First-principles data

Within r²SCAN, Ru diffusion in bulk Ir (remark: this method missed its lab check; not relaxed in its magnetic state) is found to have a relative energy of the substitutional Ru–vacancy pair on Ir sites, referenced to the most stable Ru state there of 1.66 eV.